Simulation summary

a Si dangling bond (backed by three O) with B in place of the Si near the interface of SiO2 on Si(001), 3.1 Å into the amorphous SiO2 from interface 1; hybrid DFT (HSE06) (remark: one site in one model; shallow levels aren't counted); stable charge across the gap of Si 0.00 e